Simulation summary

At the HSE06-D3(BJ)//r²SCAN+rVV10 level, (tert-butyl)phosphine adsorbed on amorphous SiO2 with 4.1 OH per nm² (1.45 nm² cell) (remark: not checked against measurements; one patch of a glass that a learned potential made; the slab has a lower form) shows a molecular adsorption energy (negative if bound) of -0.98 eV.